Task: estimate the HSE06 on r2SCAN geometries result for InAs (F-43m) (tensile axis [100], superimposed isotropic tension held at 2 GPa, remaining stresses relaxed, with the hydrostatically expanded crystal as the stress and strain reference) (remark: on a coarse k-mesh that may miss the band edges).
Answer: energy gap Eg at the strain of maximum r2SCAN stress 0.00 eV